Simulation summary

crystal	space group	case	theory	result
monoclinic Bi₄Fe₂O₉	C2, monoclinic	-	r²SCAN+rVV10	largest atom-resolved magnetic moment 3.57 μ_B; saturation magnetization 0.00 T; energy advantage of parallel spin alignment over the best alternative arrangement -310 meV per magnetic atom
CaCd2Cl6	P-31m	-	HSE06	theoretical bandgap 5.15 eV
BaCaSi	Pnma	-	r²SCAN+rVV10	shear modulus G 21 GPa; Young modulus 52 GPa
triclinic FeInHf₂O₆	P-1, triclinic	-	r²SCAN+U	crystallographic density D_x 7.54 g/cc; decomposition energy (negative if stable) 135 meV/atom
Ag6O(SeO4)2	Fm-3m	-	r²SCAN	high-frequency dielectric constant ε_∞ (r2SCAN) 7.11
orthorhombic ReB	Cmcm, orthorhombic	-	r²SCAN	shear modulus G 125 GPa; Young modulus 336 GPa
Ti2O3(SO4)	C2	-	r²SCAN+rVV10	crystallographic density D_x 3.65 g/cc; decomposition energy (negative if stable) 72 meV/atom; cohesion energy 5.82 eV/atom
BaCaGe	Pnma	-	r²SCAN	crystallographic density D_x 4.16 g/cc; decomposition energy (negative if stable) -36 meV/atom; cohesion energy 3.39 eV/atom
hexagonal ScFeSi	P-62m, hexagonal	-	r²SCAN	shear modulus G 77 GPa; Young modulus 189 GPa
orthorhombic Ti₄MnN₂	Cmcm, orthorhombic	(011) facet	r²SCAN	γ_surf 2.20 J m⁻²
tetragonal Nb₂Tc	I4/mmm, tetragonal	-	r²SCAN	atomic volume 16.7 Å³ per atom
monoclinic InTiO₃	P2/m, monoclinic	-	r²SCAN+U	crystallographic density D_x 5.36 g/cc; decomposition energy (negative if stable) 142 meV/atom
trigonal CsMnIrH₆	P312, trigonal	-	r²SCAN	largest atom-resolved magnetic moment 3.88 μ_B; saturation magnetization 0.00 T; energy advantage of parallel spin alignment over the best alternative arrangement -23 meV per magnetic atom
double perovskite Ca₂CrOsO₆	-	-	r²SCAN+U	theoretical bandgap 0.84 eV
monoclinic BeCN₂	P2₁/c, monoclinic	-	r²SCAN	theoretical bandgap 2.03 eV
cubic TiMoFe₄	F-43m, cubic	double counting: fixed, bands: pbesol, kelvin: 600	PBEsol+DMFT at 600 K with a fixed double counting, paramagnetic	charge gap of the paramagnetic DMFT solution 0.0 eV; DMFT mass renormalization 1.99; DMFT Sommerfeld coefficient C_el/T per formula unit 56.0 mJ/(mol K²); largest long-time local moment (z component, paramagnetic DMFT) 0.85 μ_B; highest DMFT-calculated instantaneous local moment along the quantization axis 2.01 μ_B
monoclinic CaMnNbN₃	Cc, monoclinic	-	r²SCAN	shear modulus G 39 GPa; Young modulus 105 GPa
tetragonal TaMo₄C	P4/nmm, tetragonal	-	r²SCAN	theoretical bandgap 0.00 eV
V5MnNi2	P-4m2	-	r²SCAN	atomic volume 12.4 Å³ per atom
hexagonal Sr₂CoPdAs₂	P-6m2, hexagonal	-	PBEsol	atomic volume 22.1 Å³ per atom
Mg4TeSe3	R3m	(11-20) surface	r²SCAN+rVV10	ionisation energy 5.91 eV
rhombohedral SiB₂O₅	R32, rhombohedral	-	r²SCAN+rVV10	formation energy from the elements -2.70 eV/atom
tetragonal ordered NiHf₀.₅Zr₀.₅S₃	I4₁md, tetragonal	-	r²SCAN+rVV10	atomic volume 19.6 Å³ per atom
hexagonal ScTiMn₂Ge₂	P-62m, hexagonal	-	r²SCAN	crystallographic density D_x 5.91 g/cc; decomposition energy (negative if stable) 27 meV/atom; cohesion energy 4.43 eV/atom; total density of states (TDOS) at E_F 0.56 per eV per atom
orthorhombic Mn₂Si₃O₈	P222₁, orthorhombic	-	HSE06	theoretical bandgap 2.53 eV
tetragonal CsAgS	P4/nmm, tetragonal	-	r²SCAN	crystallographic density D_x 5.37 g/cc; decomposition energy (negative if stable) 86 meV/atom; cohesion energy 2.91 eV/atom
MgTi3O4	Pm-3m	-	r²SCAN+U	shear modulus G 95 GPa; Young modulus 239 GPa
hexagonal Fe₃SnSi	P-6m2, hexagonal	-	r²SCAN	formation energy from the elements -0.01 eV/atom
CaCu3GeTc3O12	R-3	-	r²SCAN+U	crystallographic density D_x 6.38 g/cc; decomposition energy (negative if stable) 17 meV/atom
triclinic Li₃Mg(CO₃)(PO₄)	P-1, triclinic	-	HSE06	atomic volume 10.1 Å³ per atom
triclinic B₁₃As₃	P1, triclinic	-	derived from diffusion Monte Carlo on cohesion (with LDA's fixed nodes) and from the RPA on formation and cohesion (on r²SCAN's orbitals)	cohesive-energy deficit in the random-phase approximation (RPA) 0.40 eV/atom
orthorhombic CuTaF₈	P2₁2₁2, orthorhombic	-	r²SCAN+rVV10	net magnetic moment μ 0.00 μB/atom